{"formula": "SiVZr", "sg": "P-62m, hexagonal", "case": "on the lattice of ZrTiSi", "xc": "hybrid DFT (HSE06)", "density of states within about 0.2 eV of the Fermi level [states/eV per atom]": 0.425, "spin polarisation near the Fermi level [%]": -54.06, "largest spin moment on one atom [μB]": 2.118}
{"formula": "CKN5O2", "sg": "Cc, monoclinic", "case": "-1.5% biaxial strain in the (001) plane", "xc": "hybrid DFT (HSE06)", "calculated band gap [eV]": 4.4}
{"formula": "AgNb", "sg": "P4/mmm, tetragonal", "xc": "DFT (PBEsol)", "density of states within about 0.2 eV of the Fermi level [states/eV per atom]": 0.895, "mean Fermi velocity [10⁵ m/s]": 5.541}
{"formula": "Ga2HfIr2Mg2Zr", "sg": "P-4m2, tetragonal", "xc": "GAM", "calculated band gap [eV]": 0.0}
{"formula": "Co2Ni3", "sg": "I4/mmm, tetragonal", "xc": "vdW-DF-cx", "net moment [μB per atom]": 1.0}
{"formula": "Al6As5P", "sg": "R3, rhombohedral", "xc": "r2SCAN+D3(BJ)", "remark": "doubtful: it includes the strain energy of another functional's geometry", "energy of formation [eV per atom]": -0.6}
{"formula": "Mg2Mn2S3Te", "sg": "R3m, rhombohedral", "xc": "revM11", "calculated band gap [eV]": 7.0}
{"formula": "Ba4YBiO8", "sg": "Cmmm", "case": "on the lattice of Ba4YSbO8", "xc": "DD-r2SCANH", "calculated band gap [eV]": 4.5}